## La4Y2O9 in C2/m, under biaxial strain of +0.8% in the (001) plane
PET-OMAD-S (machine-learned potential) results
remark: doubtful: it relaxed to a cell whose proportions differ from the given one's by over 8%
strain-induced change in total energy: 1.157 meV atom⁻¹
avg. in-plane stress (+ = tension): 1.486 GPa

## Ge9Si in R3m, under biaxial strain of -2.4% in the (0001) plane
PET-OMAD-S (machine-learned potential) results
strain-induced change in total energy: 12.93 meV atom⁻¹
avg. in-plane stress (+ = tension): -3.913 GPa

## Ir3Ni3Cd8 in C2/m, under biaxial strain of +1.6% in the (010) plane
GGA-PBE results
first-shell Ni bond distance (max.): 3.204 Å
ε_⊥ (normal to the (010) plane): -1.769 %

## Sb2S3 in C2/m, +3% biaxial strain in the (001) plane
MACE-MPA-0+D3(BJ) (machine-learned potential) results
strain-induced change in total energy: 6.470 meV atom⁻¹
avg. in-plane stress (+ = tension): 1.332 GPa

## MgCdSe2 in P3m1, fixed MgZnSe2 cell
DFT-LDA results
theoretical E_g^dir: 1.686 eV

## LiAuO in Fddd, -1.5% uniaxial strain along [100]
optB88-vdW results
remark: doubtful: it relaxed to a cell whose proportions differ from the given one's by over 8%
average volume per atom: 13.0 Å^3/atom

## Nb3Sn in Pm-3m, under biaxial strain of -0.5% in the (111) plane
SevenNet-l3i5 (machine-learned potential) results
strain-induced change in total energy: 0.271 meV atom⁻¹
avg. in-plane stress (+ = tension): -0.458 GPa

## InGaPSb in P3m1, biaxially strained by +2.4% in the (0001) plane, cell otherwise fixed
GGA-PBE results
remark: without LO-TO splitting
highest Γ-point phonon frequency: 300 1/cm

## Ba2MnNiO6 in P4/mmm, [110] axis strained uniaxially by -1%
GGA-PBE results
electronic DOS in a window of about ±0.2 eV centered on the Fermi energy: 0.933 states/eV per atom
degree of spin polarisation around E_F: 0.12 %
maximum atom-resolved spin moment: 2.349 μB
strain-induced change in total energy: 0.779 meV atom⁻¹
uniaxial stress (+ tensile, − compressive): -2.001 GPa

## NbTaN2 in P-6m2, under biaxial strain of -0.5% in the (0001) plane
GGA-PBE results
electronic DOS in a window of about ±0.4 eV centered on the Fermi energy: 0.184 states/eV per atom
strain-induced change in total energy: 1.273 meV atom⁻¹
avg. in-plane stress (+ = tension): -3.727 GPa

## CuInTe2 in C2/m, under biaxial strain of +1% in the (100) plane
MACE-MPA-0 (machine-learned potential) results
strain-induced change in total energy: 0.976 meV atom⁻¹
avg. in-plane stress (+ = tension): 0.611 GPa

## HfSi3C4 in R3m
GFN1-xTB (tight binding) results
remark: without LO-TO splitting
highest Γ-point phonon frequency: 847 1/cm